amorphous Ga-Zn oxide (Ga:Zn = 1:1), Zn atom (neighbours O at 1.93, 1.99, 2.01, 2.15 and 2.17 Å; nearest metal Zn at 2.76 Å; 2.98 Å from the defect) at an O vacancy holding one H (charge 0; as H on metal; the missing O was bonded to 3 Ga; nearest metals Ga at 1.8 Å, Ga at 1.9 Å, Ga at 2.3 Å, Zn at 3.1 Å and Zn at 3.2 Å) by HSE06 on r²SCAN geometries (remark: a learned potential made the glass; this form is never the stable one in HSE06) => s-orbital spin population in the atom's PAW sphere 0.002 electrons, l = 1 projected spin population in the atom's PAW augmentation sphere 0.003 electrons, d spin density integrated over the atom's PAW sphere 0.002 electrons